- monoclinic ordered NaSn0.5Ge0.5F2Br [No. 6]: TASK (remark: doubtful) electron band mass 1.18 m₀
- monoclinic ordered RbBe4As0.5P2.5 [No. 10]: HLE17 electron band mass 0.36 m₀
- orthorhombic Cs2AgAuCl5F [No. 42]: GGA-PBEsol (remark: doubtful: two programs disagree under PBEsol) electron band mass 0.47 m₀
- monoclinic WMo2S4Te2 [No. 8], free-standing 2D crystal, layer count 1: rev-vdW-DF2 electron band mass 0.54 m₀
- monoclinic ordered Ta0.5Nb1.5O5 [No. 6]: GGA-PBEsol (remark: doubtful) electron band mass 0.72 m₀
- rhombohedral Na4InRh3Se8 [No. 166]: GGA-PBEsol electron band mass 0.32 m₀
- Hf2S3Se [Pm]: MGGAC (remark: doubtful) electron band mass 0.62 m₀
- monoclinic BaPdSeS [No. 11]: optPBE-vdW (remark: doubtful: the gap is so narrow that the bands may be inverted) electron band mass 0.67 m₀
- monoclinic AgIBr2 [No. 12]: LDA (remark: doubtful: the gap is so narrow that the bands may be inverted) electron band mass 0.40 m₀
- triclinic Na2AgAuPb2Se4 [No. 2]: BEEF-vdW electron band mass 0.35 m₀
- FrGaS2 [C2/c]: GGA-PBEsol electron band mass 0.26 m₀
- Cd2Zn4S2TeSe3 [Cm]: mTASK electron band mass 0.18 m₀
- tetragonal BeCd4S5 [No. 82]: mTASK electron band mass 0.25 m₀
- tetragonal ordered ZnSe0.2Te0.8 [No. 119]: vdW-DF2 electron band mass 0.07 m₀
- monoclinic MgLi2SiSTe3 [No. 8]: HSE electron band mass 0.38 m₀
- Zr2I2BrCl [P1]: HSE06+D3(BJ) (remark: doubtful) electron band mass 0.67 m₀